Calculated properties

Compound & Space group & Functional & Theoretical E$_{g}$ (direct) [eV] \\
\hline
Cs$_{2}$Li$_{4}$Br$_{5}$Cl & I$\bar{4}$2m & DFT (r2SCAN) & 5.377 \\